{"compound": "amorphous HfO2 on amorphous Al2O3", "system": "O vacancy (charge +2; 1.0 Å into the amorphous Al2O3 from the interface; nearest its centre are Al at 1.6 Å, O at 1.6 Å and O at 2.1 Å) in a stack", "method": "PBEsol on HSE06 geometries", "remark": "atoms' shifts narrowly missed their lab check; one small model of the interface; includes a wider rearrangement of the stack", "initial-state Al 2p BE with the defect minus that without it, for one atom 3.4 Å from the defect center [eV]": 0.17, "initial-state O 1s core-electron binding energy shift (ΔCEBE) induced by the defect on one atom lying 3.5 Å from its centre, the lower in value of 2 classes at that radius [eV]": -0.02, "initial-state contribution to the defect-induced O 1s binding-energy shift ΔEB of an individual atom 3.5 Å from the defect center (algebraically higher of 2 distinct shifts at that distance) [eV]": 0.16, "initial-state Al 2p BE with the defect minus that without it, for one atom 3.5 Å from the defect center [eV]": -0.14, "initial-state O 1s BE with the defect minus that without it, for one atom 3.6 Å from the defect center [eV]": 0.42}
{"compound": "Al0.25Ga0.75N capped with Si3N4 on its polar surfaces", "system": "Al dangling bond (backed by three N) (charge 0; spin moment 1 μB; 0.7 Å into the Al0.25Ga0.75N from the interface at the metal face (0001) of Al0.25Ga0.75N; nearest its centre are Al at 0.0 Å, N at 1.9 Å and N at 1.9 Å) in a stack", "method": "PBEsol on HSE06 geometries", "remark": "atoms' shifts narrowly missed their lab check; one small model of the interface", "initial-state Al 2p BE with the defect minus that without it, for one atom 0.0 Å from the defect center [eV]": 0.51, "initial-state N 1s core-electron binding energy shift (ΔCEBE) induced by the defect on one atom lying 1.9 Å from its centre, the lower in value of 2 classes at that radius [eV]": 0.03, "defect-induced initial-state N 1s binding-energy shift averaged over 2 atoms 1.9 Å from the defect center (higher-valued of 2 site types at that distance) [eV]": 0.10, "initial-state Al 2p BE with the defect minus that without it, for one atom 3.1 Å from the defect center [eV]": 0.04, "mean initial-state Ga 2p core-level shift (CLS) in binding energy due to the defect for 2 atoms at 3.1 Å from its centre [eV]": 0.01, "initial-state N 1s BE with the defect minus that without it, for one atom 3.2 Å from the defect center [eV]": 0.00}